First-principles data

## NbTaC (space group No. 11)
DFT (r2SCAN) results
Nb-site bond length averaged over the 3 nearest neighbours: 2.200 Å